{"compound": "(110) Sc3RuPt2 surface", "space_group": "P4/mmm, No. 123", "system": "9.3 Å thin film", "method": "DFT-HSE06", "remark": "doubtful", "density of states within about 0.2 eV of the Fermi level [states/eV per atom]": 0.383}
{"compound": "FrSnAs", "space_group": "P63mc", "system": "(10-10) surface, 7.3 Å film", "method": "DFT-r2SCAN", "mean distance to the nearest neighbour [Å]": 3.005, "distance between the film's outermost nuclei [Å]": 6.482, "shortest distance between two atoms [Å]": 2.711}
{"compound": "(10-10) Fr2ThI6 surface", "space_group": "P-3m1, No. 164", "system": "14.5 Å thin film", "method": "DFT-r2SCAN", "electron affinity [eV]": 2.3}
{"compound": "Sn2MnTe4", "space_group": "C2/m", "system": "(100) surface, 6.8 Å film", "method": "HSE12", "magnetic moment [μB/atom]": 0.5}
{"compound": "(11-20) BaZn2Al surface", "space_group": "R3m, No. 160", "system": "8.7 Å thin film", "method": "DFT-HSE06", "work function [eV]": 2.8}
{"compound": "(110) Heusler VNi2Ga surface", "system": "8.1 Å thin film", "method": "DFT-r2SCAN", "density of states within about 0.2 eV of the Fermi level [states/eV per atom]": 0.898}
{"compound": "(100) ordered CdS0.8Se0.2 surface", "space_group": "I-4, No. 82", "system": "4.6 Å thin film", "method": "HISS+SOC", "ionization potential [eV]": 7.0}
{"compound": "Sb2S2Se", "space_group": "C2/m, No. 12", "system": "As_S (3-fold site), on 1 of 12 sublattice sites", "method": "r2SCAN+D3(BJ)", "substitution energy [eV]": 1.4}
{"compound": "MgGaAs", "space_group": "C2", "system": "(100) surface, 14.8 Å film", "method": "DFT (LDA)", "remark": "doubtful: the gap is so narrow that the bands may be crossed or inverted", "computed band gap [eV]": 0.1}
{"compound": "K2BaCuN6O12", "space_group": "Fmmm, No. 69", "system": "neutral V_N (site 2 of 3), 44 atoms/cell", "method": "DFT-HSE06", "remark": "doubtful: the cell isn't fully relaxed", "computed widest gap near the Fermi level [eV]": 2.551, "computed gap between filled and empty levels [eV]": 2.551, "net spin moment of the cell [μB]": 3, "largest spin moment on one atom [μB]": 0.663}
{"compound": "Hf3GeO8", "space_group": "I-42m, No. 121", "system": "Lu_Hf (8-fold site), on 1 of 12 sublattice sites", "method": "DFT-r2SCAN", "remark": "doubtful", "substitution energy [eV]": 2.6}
{"compound": "Pt10ZnHgAl4", "space_group": "Immm", "method": "DFT-PBEsol", "formation energy [eV/atom]": -0.7}
{"compound": "La3PdGe3", "space_group": "Imm2, No. 44", "method": "PET-OMat-S (machine-learned potential)", "formation energy [eV/atom]": -0.9}
{"compound": "NbTa5W3", "space_group": "Imm2, No. 44", "method": "DFT-PBEsol", "computed band gap [eV]": 0.0}
{"compound": "Cu2CoTi3S8", "space_group": "R-3m, No. 166", "system": "P_S (next to 1 Cu and 3 Ti), on 1 of 16 sublattice sites", "method": "DFT-r2SCAN", "substitution energy [eV]": 1.6}
{"compound": "(10-10) CaNi2 surface", "space_group": "P63/mmc, No. 194", "system": "4.3 Å thin film", "method": "HSE03", "density of states within about 0.2 eV of the Fermi level [states/eV per atom]": 0.318, "spin polarisation near the Fermi level [%]": -9.10, "largest spin moment on one atom [μB]": 0.914}